| formula | symmetry | case | method | remark | heat of solution from its element [eV] |
|---|---|---|---|---|---|
| SrPdBi | Pnma, #62 | dilute Si impurity | r2SCAN+rVV10 | it replaces Bi; with a chemical potential of -0.84 eV for the replaced atom | -0.47 |